formula & symmetry & system & method & result \\
\hline
rock-salt CaO & - & temperature: 300, bands: hse06, carriers: holes, doping: 19 & AMSET (r2SCAN's bands fitted to HSE06's, with spin-orbit coupling) & hole mobility at 300 K (AMSET) 14 cm²/Vs; second-best-axis μ$_{p}$ at 300 K computed with AMSET 14 cm²/Vs; POP share of the total hole scattering rate at 300 K (pure crystal) 92 %; polar optical phonon scattering rate of holes in the pure crystal at 300 K 74.0 per ps; hole drift mobility μ computed using AMSET at a carrier density of 10¹⁹ cm⁻³ and 300 K 14 cm²/Vs; hole conductivity σ$_{p}$ from AMSET (10¹⁹ holes/cm³, 300 K) 23 S/cm \\
KN$_{4}$NaNb$_{2}$ & I$\bar{4}$, No. 82 & temperature: 300, bands: hse06, carriers: holes, doping: 19 & AMSET (r2SCAN's bands fitted to HSE06's, with spin-orbit coupling) & hole mobility at 300 K (AMSET) 14 cm²/Vs; second-best-axis μ$_{p}$ at 300 K computed with AMSET 17 cm²/Vs; POP share of the total hole scattering rate at 300 K (pure crystal) 86 %; polar optical phonon scattering rate of holes in the pure crystal at 300 K 73.7 per ps; hole drift mobility μ computed using AMSET at a carrier density of 10¹⁹ cm⁻³ and 300 K 13 cm²/Vs; hole conductivity σ$_{p}$ from AMSET (10¹⁹ holes/cm³, 300 K) 21 S/cm \\
Be$_{4}$Se$_{5}$Zn & R3m, No. 160 & temperature: 300, bands: hse06, carriers: holes, doping: 19 & AMSET (r2SCAN's bands fitted to HSE06's, with spin-orbit coupling) & hole mobility at 300 K (AMSET) 119 cm²/Vs; second-best-axis μ$_{p}$ at 300 K computed with AMSET 178 cm²/Vs; POP share of the total hole scattering rate at 300 K (pure crystal) 69 %; polar optical phonon scattering rate of holes in the pure crystal at 300 K 17.6 per ps; hole drift mobility μ computed using AMSET at a carrier density of 10¹⁹ cm⁻³ and 300 K 59 cm²/Vs; hole conductivity σ$_{p}$ from AMSET (10¹⁹ holes/cm³, 300 K) 94 S/cm \\
YHSe & P63/mmc & temperature: 300, carriers: holes, doping: 19 & AMSET in r2SCAN with spin-orbit coupling & hole mobility at 300 K (AMSET) 128 cm²/Vs; AMSET-predicted Seebeck coefficient α at n$_{h}$ = 10¹⁹ cm⁻³ and T = 300 K 179 uV/K; p-type PF_max (AMSET, 300 K) 9.1 μW/(cm K²) \\
Be$_{4}$S$_{5}$Zn & Cm, No. 8 & temperature: 300, bands: hse06, carriers: holes, doping: 19 & AMSET (r2SCAN's bands fitted to HSE06's, with spin-orbit coupling) & hole mobility at 300 K (AMSET) 108 cm²/Vs; second-best-axis μ$_{p}$ at 300 K computed with AMSET 63 cm²/Vs; POP share of the total hole scattering rate at 300 K (pure crystal) 84 %; polar optical phonon scattering rate of holes in the pure crystal at 300 K 21.2 per ps; hole drift mobility μ computed using AMSET at a carrier density of 10¹⁹ cm⁻³ and 300 K 42 cm²/Vs; hole conductivity σ$_{p}$ from AMSET (10¹⁹ holes/cm³, 300 K) 67 S/cm \\
CuNaO$_{2}$ & C2/m, No. 12 & - & AMSET (r2SCAN's bands fitted to HSE06's, with spin-orbit coupling) & hole mobility at 300 K (AMSET) 5 cm²/Vs; p-type PF_max (AMSET, 300 K) 12.1 μW/(cm K²); AMSET-predicted Seebeck coefficient α at n$_{h}$ = 10¹⁹ cm⁻³ and T = 300 K 471 uV/K; hole conductivity σ$_{p}$ from AMSET (10¹⁹ holes/cm³, 300 K) 5 S/cm; ZT_max (p-type, T = 300 K, κ$_{ph}$ assumed) 0.24; second-best-axis μ$_{p}$ at 300 K computed with AMSET 4 cm²/Vs \\
Be$_{2}$CaN$_{2}$ & P$\bar{3}$m1, No. 164 & temperature: 300, carriers: holes, doping: 19 & AMSET in r2SCAN with spin-orbit coupling & hole mobility at 300 K (AMSET) 111 cm²/Vs; AMSET-predicted Seebeck coefficient α at n$_{h}$ = 10¹⁹ cm⁻³ and T = 300 K 326 uV/K; p-type PF_max (AMSET, 300 K) 20.7 μW/(cm K²) \\
LiRhSeS & P3m1 & temperature: 300, bands: hse06, carriers: holes, doping: 19 & AMSET without the carriers' screening of phonons (r2SCAN's bands fitted to HSE06's, with spin-orbit coupling) & hole mobility at 300 K (AMSET) 39 cm²/Vs; second-best-axis μ$_{p}$ at 300 K computed with AMSET 47 cm²/Vs; POP share of the total hole scattering rate at 300 K (pure crystal) 78 %; polar optical phonon scattering rate of holes in the pure crystal at 300 K 30.4 per ps; hole drift mobility μ computed using AMSET at a carrier density of 10¹⁹ cm⁻³ and 300 K 24 cm²/Vs; hole conductivity σ$_{p}$ from AMSET (10¹⁹ holes/cm³, 300 K) 38 S/cm \\
PX-phase O$_{3}$PbTi & - & temperature: 300, bands: hse06, carriers: holes, doping: 19 & AMSET (r2SCAN's bands fitted to HSE06's, with spin-orbit coupling) & hole mobility at 300 K (AMSET) 12 cm²/Vs; second-best-axis μ$_{p}$ at 300 K computed with AMSET 15 cm²/Vs; POP share of the total hole scattering rate at 300 K (pure crystal) 100 %; polar optical phonon scattering rate of holes in the pure crystal at 300 K 136.6 per ps; hole drift mobility μ computed using AMSET at a carrier density of 10¹⁹ cm⁻³ and 300 K 18 cm²/Vs; hole conductivity σ$_{p}$ from AMSET (10¹⁹ holes/cm³, 300 K) 29 S/cm \\
Al$_{4}$Ga$_{2}$O$_{9}$ & C2/c, No. 15 & temperature: 300, carriers: holes, doping: 19 & AMSET in r2SCAN with spin-orbit coupling & hole mobility at 300 K (AMSET) 19 cm²/Vs; AMSET-predicted Seebeck coefficient α at n$_{h}$ = 10¹⁹ cm⁻³ and T = 300 K 407 uV/K; p-type PF_max (AMSET, 300 K) 21.3 μW/(cm K²) \\
BrClRb & I4/mmm, No. 139 & - & AMSET in r2SCAN with spin-orbit coupling & hole mobility at 300 K (AMSET) 1 cm²/Vs; AMSET-predicted Seebeck coefficient α at n$_{h}$ = 10¹⁹ cm⁻³ and T = 300 K 462 uV/K \\
Be$_{2}$S$_{3}$Zn & Pmn2$_{1}$, No. 31 & temperature: 300, bands: hse06, carriers: holes, doping: 19 & AMSET (r2SCAN's bands fitted to HSE06's, with spin-orbit coupling) & hole mobility at 300 K (AMSET) 96 cm²/Vs; second-best-axis μ$_{p}$ at 300 K computed with AMSET 63 cm²/Vs; POP share of the total hole scattering rate at 300 K (pure crystal) 85 %; polar optical phonon scattering rate of holes in the pure crystal at 300 K 24.4 per ps; hole drift mobility μ computed using AMSET at a carrier density of 10¹⁹ cm⁻³ and 300 K 40 cm²/Vs; hole conductivity σ$_{p}$ from AMSET (10¹⁹ holes/cm³, 300 K) 63 S/cm \\